DFT results

[hybrid DFT (HSE06)] GeIrMg (P6̄2m), In at the Ge position (In_Ge) (next to 3 Ir and 6 Mg), 1 in 9 (remark: doubtful: it includes the strain energy of another functional's geometry): substitution energy E_sub = 1.17 eV
[hybrid DFT (HSE06)] CuP₄ (P2₁/c): density of electronic states g(E) within roughly 0.2 eV on either side of the Fermi level = 0.238 states/eV per atom
[DFT (r2SCAN)] Cd3S2Te (Fdd2), Cl substituting for S (site 3 of 3), 1 in 8: a-axis lattice constant = 8.671 Å, b lattice parameter = 26.13 Å, c-axis lattice parameter = 12.33 Å, ⟨dNN⟩ (dopant site, 4-fold coordination) = 2.814 Å, volume change per atom = 2.781 %
[DFT (r2SCAN)] C₆Mo₂Ti₃W (110) surface (C2/m), 8.6 Å film: workfunction = 3.91 eV
[hybrid DFT (HSE06)] BiIn₂Ti₅ (100) surface (I4/mmm), 6.3 Å film: calculated VBM–CBM gap = 0.00 eV
[DFT (PBEsol)] ordered In₀.₅Ga₀.₅As₀.₅Sb₀.₅ (I2₁2₁2₁), neutral antisite As on the In sublattice (As_In), 32-atom cell: average outward relaxation of the first-neighbor shell around the defect = -0.025 Å, maximum atomic displacement in the host lattice = 0.056 Å
[DFT (PBEsol)] Sc4Zn3Al (R-3m), neutral Sc-on-Zn antisite (site 1 of 2), 32-atom cell: density of electronic states g(E) within roughly 0.4 eV on either side of the Fermi level = 0.943 states/eV per atom
[r²SCAN+D3(BJ)] AgCd₂GaSe₄ (Cm), neutral Ag vacancy defect (v_Ag), 32-atom cell, from the pure elements: E_form = 0.79 eV
[DFT (PBEsol)] TiRuO3 (R-3), neutral C interstitial, 40-atom cell, from the pure elements: E_form = 3.83 eV
[r²SCAN+rVV10] BNi₂ (I4/mcm), Rh at the Ni position (Rh_Ni), 1 in 16: substitution energy E_sub = 0.34 eV
[DFT (r2SCAN)] AgMg₂Y (Cmcm), neutral B interstitial (Bᵢ), 32-atom cell: density of electronic states g(E) within roughly 0.4 eV on either side of the Fermi level = 0.563 states/eV per atom
[hybrid DFT (HSE06)] Pd₆Pt₂Rh (Immm): ΔEf = 0.02 eV atom⁻¹
[DFT (PBEsol)] Ba₂IrLaO₆ (R3̄), N at the O position (N_O), 1 in 18: density of electronic states g(E) within roughly 0.4 eV on either side of the Fermi level = 0.419 states/eV per atom, electron spin polarization in an energy window around EF = -39.16 %, net μ_spin per cell = 2.974 μ_B, maximum local spin moment = 0.931 μ_B
[DFT (PBEsol)] thortveitite (Sc2Si2O7) (C2/m), Ni substituting for Sc, 1 in 6: net μ_spin per cell = 0.999 μ_B, maximum local spin moment = 0.767 μ_B
[DFT (PBEsol)] InSbSn (P3m1): atomic volume = 28.1 Å^3/atom
[HISS+SOC] CoH₆Rb₃ (110) surface (Fm3̄m), 6.0 Å film: calculated direct gap Eg,dir = 3.433 eV
[DFT (r2SCAN)] AuMg₂Sn (110) surface (P4/mmm), 11.5 Å film: calculated VBM–CBM gap = 0.00 eV
[r²SCAN+rVV10] GeAs2Te4 (R-3m), In substituting for Te (3-fold site), 1 in 16: a-axis lattice constant = 4.093 Å, c-axis lattice parameter = 39.59 Å, ⟨dNN⟩ (dopant site, 3-fold coordination) = 2.771 Å, volume change per atom = -1.810 %
[rev-vdW-DF2] ordered Zr₀.₇₅Ti₀.₂₅Se₀.₅Te₁.₅ (P2/m): atomic volume = 28.0 Å^3/atom
[DFT (PBEsol)] CoIr, film with its surfaces parallel to the (010) planes, about 8 Å thick ({0001} on the underlying hexagonal axes): net spin moment = 0.74 μ_B/atom
[r²SCAN+SOC] TcP3 (Pnma), (010) surface, 4.6 Å film (remark: doubtful: it includes the strain energy of another functional's geometry): surface formation energy = 1.59 J m⁻²
[DFT (PBEsol)] Ge₂Mn₃SiZr₃ (101̄0) surface (P6̄2m), 5.7 Å film: workfunction = 3.54 eV
[DFT (r2SCAN)] Pd5SnGe (P4/mmm), neutral Pd vacancy (12-fold site), 28-atom cell: density of electronic states g(E) within roughly 0.4 eV on either side of the Fermi level = 0.247 states/eV per atom
[PET-OMat-S (machine-learned potential)] InScZr (P6₃/mmc): atomic volume = 22.7 Å^3/atom